Calculated properties

Crystal  System  Method  Remark  Result
surface dissociation step BBB* + * → B2* + B* on Ni/Si-terminated NiSi(111)  -  rev-vdW-DF2  not checked against measurements; the surface itself rearranges  reaction energy with each species adsorbed separately -0.26 eV
step in which adsorbed MoCl4 and adsorbed B react to give adsorbed MoCl3 and adsorbed BCl on Mo(111)  -  r2SCAN+rVV10//rev-vdW-DF2  this method puts whole depositions too far uphill  reaction energy with each species adsorbed separately -1.34 eV
surface reaction CCHCHCHCO_ads → CCHCCHCO_ads + H_ads on single-crystal Co(0001)  -  RPBE//rev-vdW-DF2  not checked against measurements  reaction energy with each species adsorbed separately 0.17 eV
a-Al2O3 slab with 7.2 surface OH per nm²  reaction O-H* + MoCl5 → O-MoCl4* + HCl at a full inhibitor layer of hexanethiol (bound by HexSH + OH* → C6H13S* + H2O; 4.5 per nm²), A = 1.11 nm² per cell  rev-vdW-DF2//r2SCAN+rVV10  not checked against measurements; one patch of a glass that a learned potential made; the slab has a lower form  net reaction energy with reactants and products at infinite separation 0.51 eV
Ir(111) surface reaction between an adsorbed hfac ligand and N2H4* that produces H(hfac)* and NH2NH*  Hhfac: hexafluoroacetylacetone (enol), hfac: hexafluoroacetylacetonate  optB88-vdW//rev-vdW-DF2  not checked against measurements  reaction energy with each species adsorbed separately -0.32 eV
elementary step C2H4* → 2CH2* on Al3Sc(111) (Al/Sc-terminated)  -  rev-vdW-DF2  not checked against measurements  reaction energy with each species adsorbed separately -0.57 eV
ligand dissociation step Al(N(CH3)2)2L* → Al(N(CH3)2)L* + N(CH3)2* (L = N,N'-dimethylacetamidinate) on Al/Ni-terminated NiAl(110)  Me-amd: N,N'-dimethylacetamidinate  r2SCAN+rVV10//rev-vdW-DF2  this method puts whole depositions too far uphill  reaction energy with each species adsorbed separately -0.02 eV
elementary step TiHBr3* + H* ⟶ TiBr3* + H2* on Al-terminated γ-phase TiAl(110)  -  rev-vdW-DF2  this method puts whole depositions too far uphill  reaction energy with each species adsorbed separately 1.04 eV
bare ruthenium(0001)  reaction C2F3O2* → CF3* + CO2 at a full inhibitor layer of CF3COOH (bound by CF3COOH → C2O2F3* + ½ H2; 6.3 per nm²), A = 1.57 nm² per cell  r2SCAN+rVV10  this method missed its lab check on layers' densities and losses; other bonds change too; the gaseous product is hardly bound there  reaction energy before product desorption 1.50 eV
a-TiO2 slab with 4.1 surface OH per nm²  reaction [C6H6N]* + Ru(tmm)(CO)3 → [C6H6N]Ru(tmm)(CO)2* + CO (Ru(tmm)(CO)3 = tricarbonyl(trimethylenemethane)ruthenium) at a full inhibitor layer of aniline (bound by aniline + OH* → C6H6N* + H2O; 2.7 per nm²), A = 1.46 nm² per cell  r2SCAN+rVV10  not checked against measurements; one patch of a glass that a learned potential made  E(adsorbed products) − E(separated reactants) -0.08 eV
bare copper(111)  reaction Zr(NMe2)4 → C8H23N4Zr* + H* (by C-H scission; Zr(NMe2)4 = tetrakis(dimethylamido)zirconium), A = 0.88 nm² per cell  r2SCAN+rVV10  not checked against measurements  ΔE, separated reactants → adsorbed products, annealed surface -1.49 eV
bare platinum(111)  reaction MoCl5 → MoCl4* + Cl* at a full inhibitor layer of ethanol (bound by EtOH → C2H5O* + ½ H2; 4.2 per nm²), A = 1.67 nm² per cell  rev-vdW-DF2//r2SCAN+rVV10  not checked against measurements; the reference layer relaxed to a lower form  E(adsorbed products) − E(separated reactants) -0.72 eV
surface reaction AlH3Cl_ads → AlH2Cl_ads + H_ads on single-crystal W(110)  -  optB88-vdW//rev-vdW-DF2  this method puts whole depositions too far uphill  reaction energy with each species adsorbed separately -0.18 eV
the reaction OBO* → BO* + O* on Rh(111)  -  r2SCAN+rVV10//rev-vdW-DF2  not checked against measurements; the slab's lower magnetic state isn't used  reaction energy with each species adsorbed separately 0.57 eV
bare (-111) surface of monoclinic ZrO2  etch step *ZrCl + *O + HCl(g) → *ZrCl-Cl + *O-H (HCl splitting its H-Cl bond; once the site has reacted with 1 HCl), surface area of 1.33 nm² per cell  r2SCAN+rVV10  not checked against measurements  reaction energy from the separated reactants to the product -0.84 eV
step c-[C(CH2)CCHCHCH](ad) → c-[C(CH)CCHCHCH](ad) + H(ad) on the Si-terminated (011) facet of PtSi (b < a < c)  -  rev-vdW-DF2  not checked against measurements  reaction energy with each species adsorbed separately -0.11 eV
a-SiO2 slab with 4.1 surface OH per nm²  reaction [C2H3O2]* + Mo(cht)(CO)3 → [C2H3O2]Mo(cht)(CO)2* + CO (Mo(cht)(CO)3 = tricarbonyl(cycloheptatriene)molybdenum) at a full inhibitor layer of acetic acid (bound by AcOH + OH* → C2H3O2* + H2O; 3.4 per nm²), less one molecule per cell,, A = 1.45 nm² per cell  HSE06-D3(BJ)//r2SCAN+rVV10  not checked against measurements; one patch of a glass that a learned potential made; the slab has a lower form  E(adsorbed products) − E(separated reactants) 0.53 eV; net reaction energy with reactants and products at infinite separation 0.78 eV
borosilicate glass with a 4:15 molar ratio of boron to silicon (model composition Si30B8O72)  reaction Si-O + HF → Si-F + H-O of one molecule with one Si-O bond, local geometry of one site picked for a low-energy final state: 1.63 Å bond from the attacked Si (4 O ligands) to the leaving O (bound to 1 B and 1 Si, 137° apart)  PBE0-D3(BJ) on r2SCAN+rVV10 geometries  the same calculation in r2SCAN+rVV10 missed its lab check on reaction energies; the glass is a bond-switching model  ΔrE relative to the infinitely separated molecule and glass, negative if exoergic -0.93 eV
a-HfO2 slab with 6.7 surface OH per nm²  reaction OH* + CF3C2H4SH → C3H4F3S* + H2O, A = 1.19 nm² per cell  HSE06-D3(BJ)//r2SCAN+rVV10  not checked against measurements; one patch of a glass that a learned potential made  E(adsorbed products) − E(separated reactants) -1.02 eV; net reaction energy with reactants and products at infinite separation 0.48 eV; energy of desorption of the volatile product 1.50 eV
Cl-covered Nb(110) (0.8 Cl atoms per nm² on the terrace)  etch step *NbCl3 + *Cl → NbCl4(g) (the Nb is an adatom, and takes Cl from the terrace), surface area of 1.23 nm² per cell  r2SCAN+rVV10  not checked against measurements  ΔE to the adsorbed final state, prior to desorption 0.38 eV; reaction energy to the most stable adsorbed product state found 0.19 eV
amorphous Si3N4 with 4.3 NH2 and 4.3 NH per nm²  reaction MeSO3H → CH3SO3* + H* (MeSO3H = methanesulfonic acid), 1.16 nm² cell  optB88-vdW//r2SCAN+rVV10  not checked against measurements; its edge-sharing tetrahedra may be unusually reactive; one patch of a glass that a learned potential made; the slab has a lower form  E(adsorbed products) − E(separated reactants) -1.88 eV
reaction Ru(dmbd)(CO)3* → Ru(CO)3* + dmbd* on Ru/Si-terminated CsCl-type RuSi(110)  dmbd: 2,3-dimethylbutadiene  RPBE//rev-vdW-DF2  this method puts whole depositions too far uphill  reaction energy with each species adsorbed separately -0.85 eV
O loss from MoOI2* to give MoI2* and O* on the Si-terminated (10-11) facet of hexagonal-phase MoSi2  -  r2SCAN+rVV10//rev-vdW-DF2  this method puts whole depositions too far uphill  reaction energy with each species adsorbed separately 0.08 eV
the reaction Ni(CH2CCH2)(Cp)* → Ni(Cp)* + CH2CCH2* on Ni-terminated δ-Ni2Si(100) (axes b < a < c)  -  rev-vdW-DF2  this method puts whole depositions too far uphill  reaction energy with each species adsorbed separately -0.10 eV